According to MS0, Cd₂Al₈As₇PS₂ (space group No. 6) (remark: doubtful: it includes the strain energy of another functional's geometry) has a ΔE_mix vs. R3m CdAl₄P₄S and R3m CdAl₄As₄S of 1.592 meV atom⁻¹.